First-principles data

alpha-alumina, complex formed by Mg on the Al site and N on the O site (Mg_{Al}–N_{O}), charge 0, spin 1, about C1 symmetry, nucleus: N with 3 Al at 1.91 to 2.25 Å and 1 Mg at 2.30 Å, part of the defect and with the most spin by r²SCAN on HSE06 geometries (remark: in a test radical the isotropic part was over 25% off the all-electron value) → ¹⁴N Fermi contact hyperfine constant 37.5 MHz, ¹⁴N anisotropic hyperfine constant b (A∥ = a + 2b) -19.6 MHz
gaseous GaMe2(OMe), name: methoxodimethylgallium by binary-encounter-Bethe (BEB) theory on Hartree-Fock orbitals with an ωB97M-V threshold (remark: this method missed its lab check) → maximum total electron-impact ionization cross section 13.2 Å²